rev-vdW-DF2 run on Ta(C2H5)(CH3)3Cl adsorbed on Al-terminated Al3Ta(110) finished: shortest bond from adsorbate Ta to surface Ta = 2.75 Å, shortest bond from adsorbate Ta to surface Al = 2.82 Å, shortest bond from adsorbate C to surface Al = 2.11 Å, shortest bond from adsorbate Cl to surface Al = 2.38 Å, longest Ta-C bond length within the adsorbate = 2.58 Å, C-C bond length within the adsorbate = 1.54 Å
rev-vdW-DF2 run on Ta(HBr)(NH)Br4 adsorbed on N-terminated ε-TaN(10-11) (remark: some starts fell apart, so it may be short-lived) finished: shortest bond from adsorbate Ta to surface Ta = 3.52 Å, shortest bond from adsorbate Br to surface Ta = 2.73 Å, shortest bond from adsorbate N to surface Ta = 2.19 Å, longest Ta-Br bond length within the adsorbate = 3.03 Å, Br-H bond length within the adsorbate = 1.44 Å, Ta-N bond length within the adsorbate = 1.94 Å